Task: estimate the DFT-PBE result for the (100) surface of Ga4AlP5 (Imm2) (3.9 Å film).
Answer: specific surface energy 0.61 J/m²

Task: estimate the SevenNet-l3i5 (machine-learned potential) result for the (010) facet of ZrPtSi (Pnma) (7.8 Å thick film).
Answer: specific surface energy 1.77 J/m²